DFT-PBEsol gives the Co-Pt-Sn compound CoPt₆Sn (P4/mmm, no. 123) ((001)-plane biaxial strain: +2%) (remark: doubtful) a MCA energy (positive for easy-axis anisotropy) of -0.044 meV atom⁻¹ and a magnetocrystalline anisotropy energy density (positive for an easy axis) of -0.456 MJ/m³. DFT (LDA) gives the Co-Ni compound Co₃Ni₅ (P4/mmm, no. 123) (lattice parameters set to Co₃Cu₅ values) (remark: doubtful) a MCA energy (positive for easy-axis anisotropy) of 0.046 meV atom⁻¹ and a magnetocrystalline anisotropy energy density (positive for an easy axis) of 0.696 MJ/m³. DFT (LDA) gives the manganese cobalt boride MnCoB₂ (Pmc2₁, no. 26) (at p = 4 GPa) (remark: doubtful) a MCA energy (positive for easy-axis anisotropy) of 0.002 meV atom⁻¹, a magnetocrystalline anisotropy energy density (positive for an easy axis) of 0.039 MJ/m³ and an orbital magnetic moment μ_L of the most magnetic species of 0.003 Bohr magnetons. DFT-PBEsol predicts that the Co-Pt compound CoPt₄ (I4/mmm, no. 139) ((001)-plane biaxial strain: +0.8%) (remark: doubtful) has a MCA energy (positive for easy-axis anisotropy) of 0.237 meV atom⁻¹, a magnetocrystalline anisotropy energy density (positive for an easy axis) of 2.662 MJ/m³ and an energy difference ΔE with respect to the unstrained lattice of 1.939 meV atom⁻¹. DFT (LDA) predicts that the Fe-Pt-Zn compound FePt₂Zn (P4/mmm, no. 123) ((001)-plane biaxial strain: +2.4%) (remark: doubtful) has a MCA energy (positive for easy-axis anisotropy) of -0.071 meV atom⁻¹ and a magnetocrystalline anisotropy energy density (positive for an easy axis) of -0.841 MJ/m³. rVV10 gives the Cu-Rh-Co-Ni compound Cu₂RhCo₄Ni (P4/mmm, no. 123) (lattice parameters set to Ir₂RhCo₄Ni values) (remark: doubtful) a MCA energy (positive for easy-axis anisotropy) of -0.088 meV atom⁻¹ and a magnetocrystalline anisotropy energy density (positive for an easy axis) of -1.131 MJ/m³. WC gives fct FePt (at p = 4 GPa) (remark: doubtful) a MCA energy (positive for easy-axis anisotropy) of 1.452 meV atom⁻¹. DFT-PBEsol predicts that the Co-Pt-Cu compound CoPt₂Cu (P4/mmm, no. 123) (remark: doubtful) has a MCA energy (positive for easy-axis anisotropy) of 0.062 meV atom⁻¹ and a magnetocrystalline anisotropy energy density (positive for an easy axis) of 0.753 MJ/m³. DFT (LDA) predicts that the calcium cobalt antimonide CaCoSb₂ (P4/nmm, no. 129) (at p = 6 GPa) (remark: doubtful: differences from other cells or methods may come from unequal k-meshes, smearings or other settings) has a MCA energy (positive for easy-axis anisotropy) of 0.010 meV atom⁻¹ and a magnetocrystalline anisotropy energy density (positive for an easy axis) of 0.080 MJ/m³. DFT (LDA) predicts that the Co-Ag compound CoAg (R3̄m, no. 166) ((0001)-plane biaxial strain: -0.8%) (remark: doubtful: differences from other cells or methods may come from unequal k-meshes, smearings or other settings) has a MCA energy (positive for easy-axis anisotropy) of -0.097 meV atom⁻¹ and a magnetocrystalline anisotropy energy density (positive for an easy axis) of -1.189 MJ/m³. DFT-PBEsol gives the Fe-Co-Tl compound Fe₄CoTl₅ (P4/mmm, no. 123) (remark: doubtful) a MCA energy (positive for easy-axis anisotropy) of -0.049 meV atom⁻¹. DFT (LDA) predicts that RhNi4 (I4/mmm) (remark: doubtful) has a MCA energy (positive for easy-axis anisotropy) of -0.005 meV atom⁻¹ and a magnetocrystalline anisotropy energy density (positive for an easy axis) of -0.081 MJ/m³. DFT (LDA) predicts that the Co-Pt-Cu compound CoPt₂Cu₃ (Pmmm, no. 47) ((001)-plane biaxial strain: +0.5%) (remark: doubtful) has a MCA energy (positive for easy-axis anisotropy) of 0.056 meV atom⁻¹ and a magnetocrystalline anisotropy energy density (positive for an easy axis) of 0.729 MJ/m³. DFT-PBEsol predicts that Co2PtPd (P4/mmm) (remark: doubtful) has a MCA energy (positive for easy-axis anisotropy) of 0.334 meV atom⁻¹ and a magnetocrystalline anisotropy energy density (positive for an easy axis) of 4.177 MJ/m³. DFT (LDA) predicts that Fe5Pt4Ni (Pmmm) (remark: doubtful) has a MCA energy (positive for easy-axis anisotropy) of -0.408 meV atom⁻¹ and a magnetocrystalline anisotropy energy density (positive for an easy axis) of -5.217 MJ/m³. DFT (LDA) gives the Fe-Al compound Fe₃Al (Fm3̄m, no. 225) ((111)-plane biaxial strain: -2%) (remark: doubtful) a MCA energy (positive for easy-axis anisotropy) of -0.011 meV atom⁻¹, a magnetocrystalline anisotropy energy density (positive for an easy axis) of -0.172 MJ/m³, an orbital magnetic moment μ_L of the most magnetic species of 0.017 Bohr magnetons, an energy difference ΔE with respect to the unstrained lattice of 14.28 meV atom⁻¹ and a ⟨σ_∥⟩ (tension positive) of -11.54 GPa. In experiments on unstrained Fe3Al (D03, Fm-3m), the magnetic anisotropy constant is -0.019 MJ/m³ (80 K, ordered). DFT (LDA) predicts that FeRh3Al2 (P4/mmm) (-2.4% biaxial strain in the (001) plane, other dimensions held) (remark: doubtful: differences from other cells or methods may come from unequal k-meshes, smearings or other settings) has a MCA energy (positive for easy-axis anisotropy) of 0.017 meV atom⁻¹ and a magnetocrystalline anisotropy energy density (positive for an easy axis) of 0.217 MJ/m³. rVV10 predicts that the W-Co compound WCo₃ (P6̄m2, no. 187) (remark: doubtful) has a MCA energy (positive for easy-axis anisotropy) of 0.398 meV atom⁻¹ and a magnetocrystalline anisotropy energy density (positive for an easy axis) of 5.042 MJ/m³. DFT (LDA) gives the strontium platinum manganese germanide SrPtMnGe₂ (I4̄m2, no. 119) (remark: doubtful) a MCA energy (positive for easy-axis anisotropy) of -0.082 meV atom⁻¹, a magnetocrystalline anisotropy energy density (positive for an easy axis) of -0.727 MJ/m³ and an orbital magnetic moment μ_L of the most magnetic species of -0.017 Bohr magnetons. DFT-PBEsol predicts that the cobalt iron boride Co₂FeB₂ (P4/mbm, no. 127) (lattice parameters set to W₂FeB₂ values) (remark: doubtful) has a MCA energy (positive for easy-axis anisotropy) of 0.019 meV atom⁻¹ and a magnetocrystalline anisotropy energy density (positive for an easy axis) of 0.294 MJ/m³. DFT-PBEsol predicts that the Co-Pd compound CoPd₅ (P6̄m2, no. 187) (remark: doubtful) has a MCA energy (positive for easy-axis anisotropy) of 0.046 meV atom⁻¹, a magnetocrystalline anisotropy energy density (positive for an easy axis) of 0.530 MJ/m³ and an orbital magnetic moment μ_L of the most magnetic species of 0.108 Bohr magnetons. WC gives the Co-Ni compound Co₃Ni (P6̄m2, no. 187) (at p = 4 GPa) (remark: doubtful: differences from other cells or methods may come from unequal k-meshes, smearings or other settings) a MCA energy (positive for easy-axis anisotropy) of 0.008 meV atom⁻¹ and a magnetocrystalline anisotropy energy density (positive for an easy axis) of 0.123 MJ/m³.